Relaxed structures from a DFT study of Be on Si's site at the Si core of the basal 30° Shockley partial in SiC (P63mc)

They can include metastable forms and reference structures, such as a clean host or a free molecule. Learned potentials proposed many of the starting structures, and made any amorphous part.

The defect in the dipole's cell (BeC448Si447), relaxed in r2SCAN:
896
Lattice="19.1785 -20.1684 -0.681 18.2296 20.1684 0.7312 0 0 12.3107" pbc="T T T"
C 20.71 -0.311 0.018
Si 11.869 0.265 0.048
Si 17.146 0.311 0.035
Si 20.817 -2.202 0.138
C 15.397 -0.33 0.09
C 17.269 -17.958 0.185
Si 20.834 -17.329 0.19
C 20.886 -15.442 0.245
C 20.897 -5.353 0.245
Si 19.105 -4.732 0.231
C 19.054 -2.834 0.162
C 24.436 -2.799 0.191
Si 15.492 -2.22 0.195
Si 26.212 -2.152 0.209
C 15.552 -15.434 0.281
Si 19.114 -14.806 0.255
C 19.137 -12.912 0.288
C 24.5 -12.926 0.317
Si 15.589 -12.287 0.321
Si 20.922 -12.288 0.285
C 15.592 -10.403 0.324
C 20.93 -10.396 0.303
Si 17.373 -9.774 0.301
Si 22.711 -9.767 0.324
C 17.361 -7.879 0.285
C 22.706 -7.861 0.32
Si 15.584 -7.262 0.299
Si 20.916 -7.248 0.285
C 15.563 -5.375 0.273
Si 13.783 -4.757 0.312
Si 24.471 -4.702 0.281
C 13.743 -2.863 0.277
Si 10.25 -2.318 0.337
C 13.804 -12.903 0.362
C 10.257 -10.391 0.427
C 26.288 -10.404 0.386
Si 12.039 -9.773 0.375
C 12.033 -7.892 0.356
Si 10.254 -7.285 0.417
Si 26.282 -7.219 0.393
C 10.249 -5.413 0.422
C 26.281 -5.301 0.36
Si 28.068 -9.772 0.451
C 28.067 -7.856 0.476
Si 8.479 -4.784 0.495
Si 29.895 -4.704 0.539
C 8.486 -2.906 0.535
C 31.672 -5.35 0.592
C 29.937 -2.801 0.595
Si 4.997 -2.22 0.649
Si 8.666 0.249 0.592
C 3.219 -2.845 0.663
Si 31.754 -2.194 0.682
C 5.072 -0.327 0.747
C 31.875 -0.298 0.827
Si 3.324 0.315 0.774
Si 35.422 0.323 0.83
Si 30.149 0.352 0.896
C 3.424 2.203 0.871
Si 7.048 2.789 0.937
C 8.847 2.115 0.989
C 30.204 2.244 1.02
Si 33.744 2.849 0.955
C 7.089 4.685 0.996
Si 5.299 5.339 0.963
Si 7.108 7.858 1.042
Si 28.489 2.974 1.143
Si 10.697 5.296 1.123
Si 32.022 5.379 1.066
C 10.691 7.211 1.125
C 28.489 4.824 1.163
Si 26.71 5.424 1.244
C 26.708 7.297 1.233
Si 12.472 7.851 1.207
Si 28.488 7.907 1.172
C 12.465 9.753 1.216
Si 24.926 10.401 1.228
C 24.928 12.28 1.223
Si 12.472 12.92 1.246
C 24.997 2.255 1.324
C 12.498 4.683 1.26
C 23.183 4.754 1.326
Si 16.077 5.349 1.33
Si 21.402 5.374 1.346
C 16.053 7.246 1.285
C 21.384 7.265 1.311
Si 17.828 7.876 1.306
Si 23.153 7.899 1.286
C 17.818 9.765 1.293
C 23.149 9.776 1.267
Si 14.248 10.388 1.261
Si 19.596 10.399 1.293
C 14.253 12.291 1.28
C 19.603 12.292 1.299
Si 17.827 12.915 1.307
Si 23.158 12.91 1.27
C 17.852 14.804 1.337
C 23.173 14.791 1.3
Si 16.081 15.437 1.335
Si 21.41 15.432 1.335
C 14.342 2.189 1.425
C 19.708 2.216 1.433
Si 12.524 2.785 1.355
Si 17.917 2.837 1.431
Si 23.218 2.869 1.378
C 17.867 4.726 1.361
C 16.13 17.333 1.394
Si 17.922 17.964 1.412
C 23.348 -0.298 1.538
Si 19.808 0.32 1.542
Si 25.069 0.36 1.455
C 18 19.858 1.489
C 18.062 -0.322 1.58
Si 14.453 0.298 1.603
C 19.929 -17.962 1.714
Si 18.168 -17.326 1.734
C 16.395 -2.846 1.734
C 21.732 -2.822 1.699
Si 18.151 -2.212 1.689
Si 23.5 -2.186 1.696
C 12.664 -0.352 1.696
C 18.214 -15.44 1.789
Si 16.45 -14.802 1.82
Si 21.788 -14.815 1.797
C 21.815 -12.916 1.825
Si 18.252 -12.29 1.835
C 18.258 -10.401 1.839
Si 20.038 -9.768 1.842
C 14.694 -7.88 1.847
C 20.03 -7.87 1.825
Si 18.248 -7.256 1.818
C 18.226 -5.364 1.782
C 23.582 -5.335 1.822
Si 16.442 -4.741 1.794
Si 21.78 -4.722 1.779
C 27.204 -2.726 1.822
Si 12.829 -2.235 1.808
C 16.468 -12.912 1.851
Si 12.926 -12.273 1.912
Si 23.602 -12.295 1.855
C 12.927 -10.397 1.905
C 23.608 -10.396 1.872
Si 14.706 -9.772 1.867
Si 25.39 -9.765 1.916
C 25.387 -7.849 1.921
Si 12.915 -7.266 1.883
Si 23.594 -7.236 1.865
C 12.894 -5.379 1.868
Si 11.114 -4.758 1.944
Si 27.189 -4.665 1.905
Si 9.365 -9.773 1.975
C 9.362 -7.899 1.962
Si 7.59 -7.275 2.022
Si 28.965 -7.229 2.032
C 7.597 -5.401 2.045
C 28.975 -5.319 2.047
C 11.067 -2.832 1.951
Si 5.838 -4.749 2.104
Si 7.665 -2.258 2.116
Si 29.044 -2.171 2.132
Si 32.582 -4.725 2.155
C 5.875 -2.857 2.162
C 32.63 -2.825 2.22
Si 2.347 -2.208 2.213
C 7.826 -0.367 2.195
Si 34.433 -2.201 2.26
C 2.418 -0.315 2.29
Si 0.666 0.32 2.311
Si 6.024 0.289 2.276
C 29.253 -0.291 2.428
C 34.519 -0.307 2.358
Si 32.767 0.332 2.391
Si 27.622 0.55 2.407
C 6.124 2.175 2.444
Si 4.341 2.822 2.429
C 32.846 2.219 2.489
C 4.393 4.713 2.487
Si 9.78 2.727 2.62
Si 31.101 2.868 2.56
C 9.792 4.645 2.626
C 31.125 4.751 2.611
Si 7.998 5.309 2.559
C 8.008 7.221 2.586
C 27.614 2.364 2.704
Si 29.374 5.421 2.693
C 29.375 7.295 2.703
Si 9.792 7.848 2.654
C 9.787 9.755 2.68
Si 11.568 10.39 2.745
Si 25.845 2.926 2.832
C 25.827 4.792 2.802
Si 13.395 5.328 2.801
Si 24.052 5.401 2.849
C 13.376 7.231 2.761
C 24.043 7.282 2.823
Si 15.154 7.865 2.811
Si 20.493 7.885 2.848
Si 25.817 7.906 2.779
C 15.144 9.759 2.807
C 20.486 9.77 2.83
C 25.815 9.777 2.759
Si 16.925 10.394 2.829
Si 22.262 10.403 2.81
C 11.57 12.3 2.77
C 16.932 12.291 2.841
C 22.267 12.29 2.811
Si 15.153 12.914 2.829
Si 20.495 12.915 2.838
C 11.608 2.135 2.897
C 22.358 2.23 2.937
C 15.192 4.713 2.869
C 20.528 4.736 2.897
Si 18.744 5.361 2.893
C 18.722 7.255 2.852
C 15.177 14.807 2.859
C 20.516 14.801 2.868
Si 18.749 15.436 2.885
C 18.793 17.329 2.942
C 26.056 -0.25 3.012
C 17.039 2.206 2.979
Si 15.239 2.823 2.953
Si 20.575 2.848 2.958
C 15.406 -0.334 3.134
C 20.705 -0.312 3.101
Si 17.151 0.31 3.093
Si 22.448 0.336 3.057
C 19.052 -2.833 3.242
Si 20.815 -2.202 3.218
C 17.269 -17.958 3.264
Si 20.834 -17.335 3.267
C 20.883 -15.453 3.32
Si 19.113 -14.807 3.337
C 15.563 -5.376 3.347
C 20.897 -5.353 3.323
Si 19.105 -4.732 3.311
C 13.743 -2.867 3.334
C 24.449 -2.788 3.267
Si 15.492 -2.224 3.26
Si 26.233 -2.132 3.29
Si 11.793 0.255 3.296
C 15.552 -15.434 3.358
C 13.804 -12.903 3.438
C 19.133 -12.914 3.366
C 24.503 -12.924 3.393
Si 15.589 -12.287 3.401
Si 20.906 -12.278 3.372
C 15.592 -10.403 3.398
C 20.928 -10.393 3.382
Si 17.375 -9.776 3.385
Si 22.709 -9.77 3.408
C 12.033 -7.893 3.434
C 17.361 -7.879 3.361
C 22.705 -7.863 3.399
Si 15.585 -7.263 3.377
Si 20.914 -7.25 3.368
C 26.282 -5.301 3.436
Si 13.784 -4.759 3.385
Si 24.476 -4.696 3.359
C 10.256 -10.39 3.505
C 26.288 -10.403 3.465
Si 12.039 -9.774 3.451
Si 28.068 -9.771 3.529
Si 10.254 -7.286 3.486
Si 26.283 -7.218 3.47
C 10.248 -5.416 3.492
C 28.067 -7.856 3.553
Si 8.476 -4.79 3.584
Si 29.893 -4.705 3.62
C 8.474 -2.917 3.646
Si 10.229 -2.316 3.598
C 31.671 -5.35 3.671
C 3.219 -2.845 3.735
C 29.933 -2.801 3.682
Si 4.999 -2.221 3.718
Si 31.749 -2.19 3.765
C 5.082 -0.328 3.791
Si 3.328 0.313 3.832
Si 8.594 0.263 3.841
C 31.854 -0.293 3.918
Si 35.424 0.324 3.909
C 3.427 2.199 3.946
Si 30.11 0.362 3.99
Si 7.035 2.803 4.023
Si 33.745 2.851 4.033
Si 5.296 5.342 4.046
C 8.813 2.138 4.086
C 30.206 2.243 4.102
C 7.082 4.694 4.075
Si 32.024 5.379 4.144
Si 7.112 7.86 4.122
C 10.219 -0.507 4.16
Si 28.484 2.935 4.228
C 28.485 4.802 4.245
Si 10.699 5.296 4.197
C 10.692 7.211 4.201
C 12.504 4.688 4.331
Si 26.712 5.419 4.322
C 26.709 7.295 4.311
Si 12.472 7.851 4.284
Si 28.488 7.909 4.251
C 12.465 9.753 4.293
C 23.15 9.777 4.344
Si 14.248 10.388 4.339
Si 24.927 10.401 4.305
C 24.929 12.282 4.3
Si 12.472 12.92 4.324
Si 23.159 12.91 4.345
C 24.999 2.263 4.398
Si 12.537 2.795 4.427
C 17.865 4.725 4.439
C 23.183 4.754 4.404
Si 16.075 5.348 4.408
Si 21.403 5.375 4.423
C 16.053 7.245 4.363
C 21.384 7.265 4.389
Si 17.827 7.876 4.383
Si 23.153 7.899 4.364
C 17.818 9.765 4.37
Si 19.596 10.399 4.371
C 14.253 12.291 4.358
C 19.603 12.292 4.377
Si 17.827 12.915 4.385
C 17.852 14.804 4.415
C 23.174 14.792 4.373
Si 16.082 15.437 4.413
Si 21.41 15.432 4.411
Si 25.109 0.377 4.515
C 14.359 2.191 4.497
C 19.705 2.215 4.512
Si 17.914 2.835 4.509
Si 23.22 2.869 4.454
C 16.131 17.333 4.472
Si 17.923 17.964 4.491
C 23.371 -0.289 4.603
Si 19.798 0.319 4.621
C 18.001 19.857 4.57
C 18.044 -0.32 4.66
Si 14.538 0.297 4.665
C 19.933 -17.963 4.794
Si 18.171 -17.322 4.813
C 21.888 -12.967 4.785
C 16.384 -2.842 4.813
C 21.736 -2.819 4.775
Si 18.144 -2.211 4.768
Si 23.505 -2.18 4.769
C 12.848 -0.367 4.752
C 18.217 -15.44 4.868
Si 16.455 -14.798 4.898
Si 21.787 -14.825 4.875
C 16.467 -12.909 4.925
Si 18.272 -12.294 4.939
C 18.259 -10.401 4.917
Si 14.712 -9.778 4.945
Si 20.05 -9.786 4.947
C 14.705 -7.894 4.925
C 20.027 -7.87 4.9
Si 18.25 -7.257 4.895
Si 23.594 -7.237 4.944
C 12.928 -5.419 4.945
C 18.222 -5.363 4.86
C 23.584 -5.334 4.896
Si 16.438 -4.739 4.873
Si 21.782 -4.721 4.856
C 27.197 -2.733 4.902
Si 12.874 -2.262 4.882
Si 12.928 -12.273 4.99
Si 23.61 -12.283 4.951
C 12.928 -10.396 4.983
C 23.61 -10.392 4.953
Si 25.388 -9.762 4.996
C 9.365 -7.891 5.04
C 25.389 -7.847 4.999
Si 12.933 -7.287 4.961
Si 11.155 -4.838 5.018
Si 27.187 -4.667 4.983
C 11.168 -3.008 5.02
Si 9.367 -9.769 5.053
Si 7.589 -7.277 5.101
Si 28.964 -7.23 5.11
C 7.59 -5.405 5.125
C 28.974 -5.321 5.126
Si 5.828 -4.755 5.183
Si 32.583 -4.726 5.232
C 5.843 -2.87 5.242
Si 7.602 -2.251 5.198
Si 29.022 -2.159 5.213
C 32.634 -2.827 5.295
Si 2.354 -2.208 5.291
Si 34.434 -2.201 5.337
C 7.615 -0.359 5.295
C 2.437 -0.315 5.367
C 34.523 -0.307 5.433
Si 0.675 0.32 5.389
Si 5.929 0.303 5.368
C 29.162 -0.264 5.495
Si 32.775 0.334 5.461
C 6.103 2.185 5.524
Si 4.334 2.828 5.51
C 32.848 2.221 5.567
Si 31.105 2.87 5.635
C 4.393 4.71 5.566
Si 8.001 5.31 5.637
Si 9.799 2.74 5.688
C 9.798 4.652 5.703
C 31.127 4.753 5.688
C 8.01 7.222 5.665
Si 9.792 7.847 5.732
C 27.593 2.366 5.781
Si 29.376 5.424 5.763
C 13.375 7.228 5.84
C 29.376 7.296 5.778
C 9.788 9.755 5.758
C 25.816 9.779 5.837
Si 11.568 10.39 5.823
C 11.57 12.3 5.848
C 10.245 -0.516 5.9
Si 25.833 2.933 5.909
C 25.823 4.796 5.882
Si 13.393 5.325 5.882
Si 24.05 5.403 5.927
C 18.722 7.255 5.929
C 24.043 7.284 5.901
Si 15.153 7.864 5.889
Si 20.493 7.886 5.925
Si 25.818 7.907 5.856
C 15.144 9.758 5.884
C 20.486 9.771 5.908
Si 16.925 10.393 5.907
Si 22.262 10.404 5.888
C 16.932 12.29 5.919
C 22.268 12.292 5.889
Si 15.153 12.914 5.906
Si 20.496 12.916 5.916
C 15.178 14.806 5.936
C 20.518 14.802 5.946
C 11.639 2.154 5.957
C 22.361 2.23 6.014
Si 15.235 2.822 6.033
Si 20.576 2.848 6.035
C 15.191 4.712 5.95
C 20.529 4.736 5.974
Si 18.745 5.361 5.97
Si 18.75 15.437 5.963
C 18.797 17.33 6.02
C 25.969 -0.282 6.079
Si 22.456 0.336 6.126
Si 27.605 0.553 6.082
C 17.037 2.206 6.061
C 15.397 -0.33 6.245
C 20.711 -0.312 6.173
Si 11.869 0.265 6.203
Si 17.146 0.311 6.191
C 17.27 -17.957 6.341
Si 20.835 -17.325 6.348
C 19.053 -2.833 6.317
C 24.436 -2.798 6.346
Si 20.817 -2.202 6.294
C 15.553 -15.434 6.436
C 20.886 -15.444 6.402
Si 19.124 -14.77 6.411
C 19.136 -12.917 6.439
C 17.362 -7.878 6.441
Si 20.918 -7.256 6.44
C 15.562 -5.375 6.428
C 20.897 -5.353 6.4
Si 19.106 -4.733 6.387
Si 24.471 -4.702 6.437
C 13.743 -2.863 6.432
Si 15.492 -2.22 6.351
Si 26.212 -2.152 6.365
C 13.805 -12.903 6.518
C 24.506 -12.928 6.476
Si 15.593 -12.289 6.477
C 15.592 -10.403 6.48
C 20.934 -10.387 6.457
C 26.288 -10.403 6.542
Si 12.039 -9.774 6.531
Si 17.377 -9.776 6.457
Si 22.682 -9.78 6.486
C 12.033 -7.892 6.512
C 22.711 -7.859 6.475
Si 15.586 -7.263 6.455
Si 26.282 -7.219 6.549
C 26.281 -5.301 6.515
Si 13.783 -4.757 6.468
Si 10.25 -2.318 6.493
Be 20.818 -12.201 6.636
C 10.257 -10.391 6.583
Si 28.068 -9.772 6.607
C 28.067 -7.856 6.631
Si 10.254 -7.285 6.573
C 10.249 -5.414 6.577
C 31.672 -5.35 6.748
Si 8.479 -4.784 6.651
Si 29.894 -4.704 6.694
C 8.486 -2.907 6.691
Si 8.666 0.248 6.747
C 3.219 -2.846 6.819
C 29.937 -2.801 6.75
Si 4.998 -2.22 6.804
Si 31.754 -2.194 6.838
C 5.072 -0.329 6.902
Si 3.324 0.314 6.931
C 31.875 -0.298 6.982
Si 35.422 0.325 6.986
C 3.424 2.2 7.027
Si 30.149 0.352 7.051
C 8.848 2.114 7.145
Si 7.049 2.788 7.094
Si 33.746 2.851 7.111
Si 5.299 5.339 7.122
C 30.204 2.244 7.175
C 7.091 4.684 7.151
Si 32.025 5.379 7.222
Si 7.108 7.858 7.201
Si 28.489 2.974 7.298
C 28.489 4.824 7.319
Si 10.697 5.296 7.278
C 10.691 7.211 7.28
Si 28.489 7.907 7.328
C 12.499 4.683 7.415
Si 26.71 5.424 7.399
C 16.053 7.246 7.44
C 26.708 7.297 7.389
Si 12.472 7.851 7.362
Si 23.153 7.899 7.442
C 12.465 9.753 7.371
C 17.818 9.765 7.448
C 23.149 9.776 7.422
Si 14.248 10.388 7.417
Si 19.596 10.399 7.448
Si 24.927 10.401 7.384
C 14.253 12.291 7.436
C 24.928 12.28 7.379
Si 12.472 12.92 7.401
Si 23.159 12.909 7.425
C 24.997 2.255 7.479
Si 12.524 2.785 7.511
Si 23.218 2.869 7.534
C 17.867 4.726 7.517
C 23.182 4.754 7.482
Si 16.077 5.349 7.485
Si 21.402 5.374 7.501
C 21.384 7.265 7.467
Si 17.827 7.876 7.461
C 19.603 12.292 7.454
Si 17.827 12.915 7.462
C 17.852 14.804 7.492
C 23.173 14.791 7.455
Si 16.081 15.438 7.49
Si 21.41 15.432 7.491
C 16.13 17.333 7.55
Si 25.069 0.36 7.61
C 14.342 2.189 7.58
C 19.708 2.216 7.589
Si 17.917 2.837 7.586
Si 17.923 17.965 7.568
C 18 19.858 7.646
C 18.062 -0.322 7.735
C 23.348 -0.297 7.693
Si 19.808 0.32 7.697
Si 18.151 -2.212 7.844
Si 14.453 0.298 7.758
C 19.931 -17.96 7.871
Si 18.171 -17.32 7.889
C 18.218 -15.441 7.944
Si 21.789 -14.773 7.941
C 18.225 -5.363 7.938
Si 16.443 -4.741 7.949
Si 21.78 -4.723 7.933
C 16.395 -2.846 7.889
C 21.732 -2.822 7.855
Si 23.5 -2.187 7.851
C 12.664 -0.352 7.851
Si 16.456 -14.799 7.974
C 16.469 -12.911 8.01
C 21.828 -12.918 7.984
Si 18.274 -12.296 7.962
Si 23.572 -12.299 8.005
C 18.262 -10.401 7.993
C 23.61 -10.396 8.026
Si 14.707 -9.772 8.021
Si 20.053 -9.78 7.971
C 14.694 -7.881 8.002
C 20.028 -7.867 7.985
Si 12.916 -7.267 8.039
Si 18.251 -7.256 7.973
Si 23.594 -7.237 8.015
C 12.894 -5.379 8.023
C 23.583 -5.333 7.978
C 27.204 -2.726 7.977
Si 12.829 -2.235 7.964
Si 12.928 -12.273 8.067
C 12.927 -10.398 8.061
Si 9.365 -9.773 8.13
Si 25.384 -9.766 8.07
C 9.362 -7.899 8.117
C 25.388 -7.849 8.077
Si 11.114 -4.758 8.099
Si 27.188 -4.665 8.061
C 11.067 -2.832 8.107
Si 7.59 -7.275 8.177
Si 28.965 -7.229 8.188
C 7.597 -5.401 8.2
C 28.975 -5.319 8.203
Si 5.838 -4.749 8.26
Si 32.582 -4.724 8.31
C 5.875 -2.857 8.318
Si 7.665 -2.258 8.272
Si 29.044 -2.172 8.288
C 32.63 -2.825 8.375
Si 2.347 -2.207 8.369
Si 34.433 -2.201 8.415
C 7.826 -0.368 8.35
C 2.418 -0.315 8.446
Si 6.024 0.29 8.431
C 34.519 -0.307 8.513
Si 0.667 0.323 8.467
Si 32.767 0.333 8.546
C 29.252 -0.291 8.583
Si 27.622 0.55 8.565
C 6.124 2.174 8.599
C 32.846 2.22 8.644
Si 4.341 2.827 8.583
C 4.393 4.713 8.64
Si 31.102 2.868 8.715
Si 7.999 5.309 8.715
C 8.011 7.221 8.742
Si 9.78 2.727 8.775
C 9.792 4.645 8.781
C 31.126 4.751 8.766
Si 29.375 5.421 8.849
Si 9.791 7.848 8.809
C 9.788 9.755 8.835
C 27.614 2.364 8.859
C 13.376 7.23 8.916
C 29.375 7.295 8.859
Si 25.817 7.906 8.934
C 25.815 9.777 8.915
Si 11.568 10.39 8.9
C 11.57 12.3 8.926
Si 25.844 2.926 8.987
C 15.192 4.713 9.025
C 25.827 4.792 8.957
Si 13.395 5.328 8.956
Si 18.744 5.361 9.048
Si 24.052 5.401 9.004
C 18.722 7.255 9.007
C 24.043 7.282 8.978
Si 15.154 7.865 8.967
Si 20.493 7.886 9.003
C 15.144 9.759 8.962
C 20.486 9.77 8.986
Si 16.925 10.394 8.984
Si 22.262 10.403 8.966
C 16.932 12.291 8.996
C 22.267 12.29 8.966
Si 15.153 12.914 8.984
Si 20.495 12.915 8.994
C 15.177 14.807 9.014
C 20.516 14.801 9.024
Si 18.749 15.436 9.041
C 11.608 2.135 9.053
C 17.039 2.206 9.134
C 22.358 2.23 9.093
Si 15.239 2.823 9.108
Si 20.575 2.848 9.113
C 20.528 4.736 9.053
C 18.794 17.329 9.097
C 26.055 -0.25 9.168
Si 17.151 0.31 9.248
Si 22.447 0.336 9.212
C 15.406 -0.334 9.29
C 20.705 -0.312 9.256
C 17.27 -17.958 9.418
Si 20.837 -17.324 9.42
C 19.052 -2.833 9.398
C 24.449 -2.788 9.423
Si 15.493 -2.224 9.415
Si 20.815 -2.202 9.373
Si 26.233 -2.132 9.446
C 15.553 -15.434 9.513
C 20.887 -15.443 9.474
Si 19.118 -14.804 9.484
C 19.142 -12.913 9.519
C 24.505 -12.921 9.548
Si 20.937 -12.296 9.492
C 20.932 -10.397 9.534
Si 17.376 -9.776 9.528
C 17.362 -7.879 9.517
Si 15.585 -7.263 9.531
Si 20.915 -7.249 9.517
C 15.563 -5.376 9.503
C 20.897 -5.352 9.48
Si 13.784 -4.759 9.54
Si 19.105 -4.732 9.465
Si 24.476 -4.696 9.514
C 13.744 -2.867 9.489
Si 11.792 0.255 9.452
C 13.805 -12.903 9.596
Si 15.591 -12.287 9.551
C 15.593 -10.403 9.554
C 26.289 -10.403 9.618
Si 12.039 -9.774 9.606
Si 22.71 -9.769 9.553
C 12.033 -7.893 9.589
C 22.705 -7.861 9.552
Si 10.254 -7.286 9.641
Si 26.282 -7.219 9.624
C 10.248 -5.416 9.647
C 26.282 -5.301 9.592
C 10.256 -10.39 9.661
Si 28.068 -9.772 9.684
C 28.068 -7.856 9.708
Si 8.476 -4.79 9.74
C 31.671 -5.35 9.826
Si 29.893 -4.705 9.775
C 8.474 -2.917 9.801
C 29.933 -2.8 9.838
Si 10.229 -2.316 9.753
C 3.219 -2.845 9.89
Si 4.999 -2.22 9.873
Si 31.749 -2.19 9.92
C 5.081 -0.327 9.946
Si 3.328 0.316 9.987
Si 8.593 0.264 9.996
C 31.854 -0.293 10.073
Si 35.424 0.324 10.064
Si 30.109 0.362 10.146
C 3.427 2.202 10.101
C 8.812 2.139 10.241
Si 7.034 2.805 10.177
Si 33.746 2.851 10.187
C 7.082 4.695 10.23
Si 5.295 5.349 10.193
C 10.218 -0.506 10.316
C 30.205 2.243 10.257
Si 32.025 5.379 10.298
Si 7.106 7.858 10.275
Si 28.483 2.935 10.383
C 28.485 4.801 10.4
Si 10.699 5.296 10.352
C 10.692 7.211 10.357
Si 12.472 7.851 10.439
Si 28.488 7.909 10.406
C 12.465 9.753 10.449
C 12.504 4.688 10.486
Si 26.712 5.419 10.477
C 16.053 7.245 10.518
C 21.384 7.265 10.544
C 26.709 7.295 10.467
Si 17.827 7.876 10.539
Si 23.153 7.899 10.519
C 17.818 9.765 10.526
C 23.15 9.777 10.499
Si 14.248 10.388 10.494
Si 19.596 10.399 10.526
Si 24.927 10.402 10.461
C 14.253 12.291 10.513
C 19.603 12.292 10.532
C 24.929 12.282 10.455
Si 12.472 12.92 10.479
Si 17.827 12.915 10.54
Si 23.159 12.91 10.5
C 23.174 14.792 10.528
C 24.999 2.263 10.553
Si 12.537 2.796 10.582
Si 23.22 2.869 10.609
C 17.865 4.725 10.595
C 23.182 4.754 10.559
Si 16.075 5.348 10.563
Si 21.403 5.375 10.579
C 17.852 14.804 10.57
Si 16.082 15.437 10.568
Si 21.41 15.432 10.566
C 16.131 17.333 10.627
Si 17.923 17.965 10.646
Si 25.109 0.377 10.67
C 14.359 2.191 10.652
C 19.705 2.215 10.667
Si 17.914 2.835 10.665
C 18.001 19.858 10.725
C 18.044 -0.32 10.815
C 23.37 -0.289 10.759
Si 14.538 0.297 10.82
Si 19.797 0.319 10.776
C 19.933 -17.961 10.948
C 21.737 -2.819 10.931
Si 18.144 -2.211 10.923
Si 23.505 -2.179 10.925
C 12.848 -0.367 10.908
Si 18.17 -17.326 10.966
C 18.215 -15.439 11.022
Si 21.786 -14.806 11.022
Si 18.247 -7.256 11.05
C 18.223 -5.364 11.015
Si 16.437 -4.739 11.027
Si 21.783 -4.72 11.01
C 16.384 -2.842 10.968
Si 12.874 -2.261 11.038
Si 16.451 -14.802 11.052
C 16.47 -12.911 11.085
C 21.815 -12.911 11.063
Si 12.927 -12.272 11.144
Si 18.257 -12.29 11.057
Si 23.603 -12.297 11.081
C 12.928 -10.396 11.139
C 18.259 -10.401 11.071
C 23.609 -10.396 11.104
Si 14.711 -9.777 11.098
Si 20.041 -9.772 11.065
Si 25.39 -9.765 11.147
C 14.705 -7.893 11.08
C 20.029 -7.871 11.06
Si 12.932 -7.286 11.116
Si 23.594 -7.236 11.093
C 12.928 -5.419 11.1
C 23.583 -5.335 11.053
Si 27.187 -4.667 11.138
C 27.197 -2.733 11.058
Si 9.367 -9.769 11.208
C 9.365 -7.891 11.196
C 25.388 -7.848 11.154
Si 11.155 -4.837 11.173
C 11.168 -3.008 11.176
Si 7.588 -7.277 11.256
Si 28.964 -7.23 11.265
C 7.589 -5.405 11.28
C 28.974 -5.321 11.281
Si 5.828 -4.755 11.338
Si 32.583 -4.726 11.387
C 5.843 -2.87 11.397
Si 2.354 -2.207 11.446
Si 7.601 -2.25 11.354
Si 29.022 -2.158 11.368
C 32.634 -2.827 11.451
Si 34.434 -2.201 11.492
C 7.614 -0.357 11.45
C 2.437 -0.313 11.522
Si 0.675 0.321 11.544
Si 5.928 0.305 11.522
C 34.523 -0.307 11.588
Si 32.774 0.334 11.616
C 29.161 -0.264 11.65
C 6.1 2.189 11.679
C 32.848 2.221 11.721
Si 4.331 2.836 11.662
C 4.387 4.722 11.719
Si 9.798 2.741 11.842
Si 31.104 2.87 11.79
C 31.126 4.753 11.843
Si 8 5.311 11.791
C 8.01 7.222 11.82
C 27.592 2.366 11.936
C 9.797 4.653 11.858
Si 29.375 5.424 11.918
C 29.376 7.296 11.933
Si 9.791 7.847 11.887
C 9.788 9.755 11.913
C 25.823 4.796 12.037
Si 13.393 5.325 12.037
C 13.375 7.228 11.995
Si 15.153 7.864 12.045
Si 25.817 7.907 12.011
C 15.144 9.758 12.04
C 25.816 9.779 11.992
Si 11.568 10.39 11.978
Si 22.262 10.404 12.043
C 11.57 12.3 12.003
C 22.268 12.292 12.044
C 10.244 -0.515 12.055
C 11.639 2.154 12.112
Si 25.833 2.933 12.064
C 15.191 4.712 12.106
C 20.529 4.736 12.13
Si 18.745 5.361 12.125
Si 24.05 5.403 12.082
C 18.722 7.255 12.084
C 24.042 7.284 12.056
Si 20.493 7.886 12.081
C 20.486 9.771 12.063
Si 16.925 10.393 12.062
C 16.932 12.29 12.074
Si 15.153 12.914 12.062
Si 20.496 12.916 12.071
C 15.178 14.807 12.091
C 20.518 14.802 12.101
Si 18.75 15.437 12.118
C 25.968 -0.283 12.233
Si 27.604 0.553 12.239
C 17.037 2.206 12.216
C 22.361 2.23 12.17
Si 15.235 2.822 12.189
Si 20.576 2.848 12.19
C 18.797 17.33 12.175
Si 22.456 0.336 12.281
